Computed values

Ga2Se2S3 (Cm, no. 8) | HSE (remark: doubtful: the cell and its end members may not have kept one structure) | ΔE_mix vs. I4/m Ga2Se5 and I4/m Ga2S5 -60.85 meV per atom
Ga2SeS4 (I4/m) | SCAN (remark: doubtful: it includes the strain energy of another functional's geometry) | ΔE_mix vs. I4/m Ga2Se5 and I4/m Ga2S5 -97.16 meV per atom